DFT results

K2CdBr2Cl2 in C2/m | LAK (remark: doubtful: it includes the strain energy of another functional's geometry) | mixing energy relative to K2CdBr4 and K2CdCl4 in the C2/m structure 5.064 meV/atom